Calculated properties

When AgGaSeTe in I212121 is calculated with GW (G0W0 from r2SCAN), the computed band gap Eg is 0.70 eV.
We ran r2SCAN+D3(BJ) on BiGaSe2Te in P3m1 and found that its computed band gap Eg is 0.00 eV.